First-principles data

Calculations on polar orthorhombic (Pca21) ZrO2 with Ba on 3.12% of the cation sites and compensating vacancies on 1.56% of the O sites ((001) film at -1% biaxial strain, one quasi-random Zr31BaO63 cell, single domain, axis 1 the long one and 3 along the polarization as counted from fluorite) with DFT-PBEsol (remark: not checked against measurements) yield a piezoelectric constant e33 of -1.25 C/m2, a piezoelectric constant e31 of -1.10 C/m2, a piezoelectric constant e32 of -1.93 C/m2, a piezoelectric constant e15 of -0.15 C/m2 and a piezoelectric constant e24 of 0.74 C/m2.

With DFT (r2SCAN), we obtain for (Mg, Hf)-codoped w-AlN with Mg on 8.33% and Hf on 8.33% of cation sites ((0001) film, +3% biaxial strain, one Al₄₀Mg₄Hf₄N₄₈ SQS, single-domain) (remark: not checked against measurements) a piezoelectric constant e33 of 2.68 C/m2, a piezoelectric constant e31 of -0.50 C/m2, a piezoelectric constant e15 of -0.09 C/m2 and an effective piezoelectric stress coefficient e31,f of a clamped film of -1.87 C/m2.

With hybrid DFT (HSE06), we obtain for (In, Gd)-codoped w-AlN with In on 16.7% and Gd on 16.7% of cation sites (single-domain, fully relaxed Al₃₂In₈Gd₈N₄₈ supercell, one special quasi-random structure) (remark: not checked against measurements) a piezoelectric constant e33 of 1.51 C/m2, a piezoelectric constant e31 of -0.61 C/m2, a piezoelectric constant e15 of -0.40 C/m2 and an effective piezoelectric stress coefficient e31,f of a clamped film of -1.21 C/m2.

With DFT-PBEsol, we obtain for wurtzite GaN with Sc on 33.3% of the cation sites ((0001) film at +2% biaxial strain, one quasi-random Ga32Sc16N48 cell, single domain) (remark: not checked against measurements) a piezoelectric constant e33 of 2.47 C/m2, a piezoelectric constant e31 of -0.45 C/m2, a piezoelectric constant e15 of -0.15 C/m2 and an effective piezoelectric stress coefficient e31,f of a clamped film of -2.02 C/m2.